Calculated properties

1. Si3Ge (P-4m2) with Mn on 2.08% of the Si sites (7.5×10²⁰ cm⁻³), ordered alloy, periodic array of neutral dopants, site beside 2 Si and 2 Ge, at the undoped r2SCAN lattice, site symmetry mm2, no spin-orbit coupling: LAK on r2SCAN geometries (remark: not checked against measurements; another form is close in energy, and other methods may prefer it; its carriers are neither clearly free nor bound; the valence band edge is ill-defined) calculated mean energy of the majority-spin Mn d level in the gap above the valence band edge 0.39 eV, calculated E_min(Mn d, majority spin, gap) − E_VBM 0.10 eV, calculated majority-spin Mn d gap-level top, E − E_VBM 0.49 eV, occupation of the in-gap Mn d level in the majority-spin channel 23 %, Mn site-projected fraction of the majority-channel Mn d-like gap level 27 %
2. 4H-SiC (P63mc) with Mn on 6.25% of the C sites (3.0×10²¹ cm⁻³), periodic array of neutral dopants, site beside 4 Si (hexagonal), at the undoped r2SCAN lattice, site symmetry m, no spin-orbit coupling: DFT-r2SCAN (remark: not checked against measurements; another form is close in energy, and other methods may prefer it) calculated mean energy of the majority-spin Mn d level in the gap above the valence band edge 0.66 eV, calculated E_min(Mn d, majority spin, gap) − E_VBM -0.37 eV, calculated majority-spin Mn d gap-level top, E − E_VBM 1.34 eV, occupation of the in-gap Mn d level in the majority-spin channel 100 %, Mn site-projected fraction of the majority-channel Mn d-like gap level 70 %